When Au₃NbS₂SeTe (Cm) is calculated with revTPSS, the CBM effective mass is 0.27 m_e.
We ran PET-MAD-S 1.6 (machine-learned potential) on B₂GeMo₄Sn (P6̄m2) and found that its lowest zone-centre optic mode frequency (negative when imaginary) is 88.82 1/cm.
When Mo₅Nb₃ (P4mm) is calculated with DFT (r2SCAN) (remark: doubtful), the electronic density of states near the Fermi level (within about 0.2 eV) is 0.509 states/eV per atom.
When OS₅SrTa₂ (Cm) (+2% uniaxial strain along [001]) is calculated with DFT (PBEsol), the elastic strain energy is 0.831 meV per atom and the σ (uniaxial, tension positive) is 0.635 GPa.
When rhombohedral Ba₂BiO₆Sb (+1% biaxial strain in the (0001) plane) is calculated with PBEsol+D3(BJ), the elastic strain energy is 2.303 meV per atom and the average in-plane stress (σ_xx + σ_yy)/2 (tensile > 0) is 2.329 GPa.
When AsGa₆P₃Sb₂ (P3m1) is calculated with PET-OMAD-S (machine-learned potential), the lowest zone-centre optic mode frequency (negative when imaginary) is 33.51 1/cm, the isotropic average of the lattice thermal conductivity tensor at room temperature is 13.85 W m⁻¹ K⁻¹, the lattice thermal conductivity perpendicular to the c axis at room temperature is 16.17 W m⁻¹ K⁻¹, the lattice thermal conductivity κ_L along c at room temperature is 9.198 W m⁻¹ K⁻¹ and the direction-averaged lattice contribution to the thermal conductivity at room temperature with every element isotopically pure is 14.14 W m⁻¹ K⁻¹.
When CdCuLa₂Si₂ (P6̄m2) is calculated with MACE-MPA-0 (machine-learned potential), the incompressibility is 66 GPa.
We ran AM05 on In2AlGaSe4 (C2) (remark: doubtful: it relaxed to a cell whose proportions differ from the given one's by over 8%) and found that its ΔH_f is -0.54 eV/atom.
We ran N12-SX on cristobalite-type AlO₄P (I4̄) and found that its calculated minimum vertical band gap is 7.714 eV.
When AlGa₃N₂Sb₂ (Cm) is calculated with DFT (LDA), the V/N is 19.1 Å^3/atom.
When Na₃PSe₄ (Pmn2₁) (on the lattice of Ag3PSe4) is calculated with DFT (r2SCAN), the calculated minimum vertical band gap is 1.838 eV.
When HfHgSe₂ (P3m1) (on the lattice of HfHgS2) is calculated with DFT (r2SCAN), the average nearest-neighbor distance ⟨d_NN⟩ is 2.813 Å and the mean bond length between the Se site and its 3 nearest neighbours is 2.636 Å.
We ran DFT (r2SCAN) on Ga₂MgN₄Si (Pmm2) and found that its theoretical density is 4.654 g cm⁻³, its average nearest-neighbor distance ⟨d_NN⟩ is 1.824 Å, its unit-cell parameter a is 3.117 Å, its lattice constant b is 6.439 Å, its unit cell dimension c is 4.407 Å and its mean bond length between the Si site and its 4 nearest neighbours is 1.784 Å.
We ran DFT (PBEsol) on Bi₂Mg₆NP (Fm3̄m) and found that its V/N is 19.8 Å^3/atom.
When GaNbPd (P6₃/mmc) is calculated with DFT (PBEsol), the lowest zone-centre optic mode frequency (negative when imaginary) is 86.59 1/cm, the 300 K lattice-scattering resistivity in the basal plane is 54.64 μΩ-cm, the ρ_c (phonon-limited, 300 K) is 16.36 μΩ-cm, the e-ph coupling constant is 0.642 and the mean free path l_e of conduction electrons at room temperature is 3.405 nm.
When Al₂GaIn₃Sb₆ (Pmm2) is calculated with hybrid DFT (HSE06), the calculated energy gap is 0.89 eV.
We ran DFT (r2SCAN) on CHfNbSn (P3̄m1) and found that its electronic density of states near the Fermi level (within about 0.2 eV) is 0.342 states/eV per atom.
We ran hybrid DFT (HSE06) on Sr3InO (Pm-3m) and found that its ΔH_f is -1.32 eV/atom.
When LaPtSb (Cmcm) is calculated with DFT (PBEsol), the calculated energy gap is 0.00 eV.
We ran DFT (r2SCAN) on ordered PtSe₀.₇₅S₀.₂₅ (I4̄2m) and found that its V/N is 20.9 Å^3/atom.
We ran hybrid DFT (HSE06) on Be₂Se₃TeZn₂ (Pm) (-1% biaxial strain in the (100) plane) and found that its V/N is 20.9 Å^3/atom.
When ordered CdS₀.₄Se₀.₆ (R3m) (-1% biaxial strain in the (0001) plane) is calculated with Stillinger-Weber (force field), the V/N is 26.1 Å^3/atom.
When MgTe (R3m) (at 2 GPa) is calculated with LC-ωPBE, the calculated energy gap is 8.06 eV. As measured, MgTe (phase not stated) at ambient pressure has a band gap of 3.49 eV.
When F₆MgTi (Fm3̄m) is calculated with PET-MAD-S 1.6+D3(BJ) (machine-learned potential), the ΔH_f is -3.78 eV/atom.